First-principles data

compound, system, method, remark, interlayer binding energy (per interface) [meV/Å²]
a 6-layer stack of WSe2 in AbA BcB AbA BcB AbA BcB stacking, "sites lettered from the bottom, anions in capitals", rev-vdW-DF2, not checked against measurements; sensitive to the choice of valence shells, 22.49